Computed values

Formula; Space group; Theory; Remark; net magnetization [μ_B/atom]
Li4CaW3O12; P2/c; DFT-PBEsol; -; 0.0
Ti4Au3TlC2; P-6m2; r2SCAN+rVV10; -; 0.0
rhombohedral Mg7Hg24MoNSe31; R3m, no. 160; r2SCAN+rVV10; the magnetic order is undecided; 0.0
monoclinic K2TaNbO6; Pm, no. 6; DFT-r2SCAN; -; 0.0
rhombohedral Rb3LaIrO6; R-3c, no. 167; DFT-PBEsol; -; 0.0
Rh6RuTe8; P-3m1; r2SCAN+rVV10; -; 0.0
tetragonal CdZn4S5; I-4, no. 82; r2SCAN+rVV10; -; 0.0
monoclinic Ta3Nb2Te; P21/c, no. 14; DFT-r2SCAN; -; 0.0
rhombohedral Sr3PbGa2Ta2O12; R-3, no. 148; DFT-r2SCAN; -; 0.0
cubic YbNi4In; F-43m, no. 216; DFT-r2SCAN; the magnetic order is undecided; 0.1
triclinic HgIn14Ge6S28; P-1, no. 2; r2SCANh; -; 0.0
tetragonal W8ReAl2Si6; I4mm, no. 107; DFT-r2SCAN; -; 0.0